[DFT-r2SCAN] low-density a-InGaZnO4 (ρ = 5.24 g/cm³), Zn atom (neighbours O at 1.86, 1.94, 2.14 and 2.17 Å; H at 1.76 Å; nearest metal Zn at 2.87 Å; 1.76 Å from the defect) at interstitial H (charge 0; as H on metal; nearest metals Zn at 1.8 Å, Ga at 3.1 Å, Zn at 3.2 Å, In at 3.2 Å and In at 3.3 Å) (remark: a learned potential made the glass; the isotropic part lacks core polarization; this form is never the stable one in HSE06): Fermi contact term a_iso for ⁶⁷Zn = -91.0 MHz, principal ⁶⁷Zn hyperfine coupling constant of smallest magnitude = -71.0 MHz, intermediate-magnitude principal value of the ⁶⁷Zn hyperfine tensor = -91.0 MHz, principal ⁶⁷Zn hyperfine coupling constant of largest magnitude = -111 MHz